Simulation summary

When silicon (100)-(2×1) with a single hydrogen on each dimer atom, after 3.4 H per nm² are replaced by bromine (1.18 nm² cell) is calculated with r2SCAN+rVV10 (remark: from a provisional projection), the mean ICOHP per Br-Si bond, added Br with 1 Si neighbors is -6.23 eV and the avg. Br-Si bond order from ICOBI, added Br on 1 Si is 0.91. We ran r2SCAN+rVV10 on β-Si₃N₄(0001) with 6.0 NH₂ and 6.0 NH per nm², after replacing 2.0 NH₂ per nm² by Br (1.50 nm² cell) (remark: from a provisional projection) and found that its mean ICOHP per Br-Si bond, added Br with 1 Si neighbors is -5.99 eV and its avg. Br-Si bond order from ICOBI, added Br on 1 Si is 0.78.